Formula	Space group	Method	Remark	ΔE_mix vs. P3m1 Ru₂Co₅Ge₂Si₂ and P3m1 Ru₂Pt₅Ge₂Si₂ [meV per atom]
Ru2Co2Pt3Ge2Si2	P3m1	MS2	doubtful: it includes the strain energy of another functional's geometry	-26.32